Calculated properties

| Crystal | Space group | Method | Bulk elastic modulus [GPa] | experiment |
|---|---|---|---|---|
| hcp Tc | P6₃/mmc | rev-vdW-DF2 | 311 | bulk modulus = 281 GPa (hcp, polycrystal, 298 K) |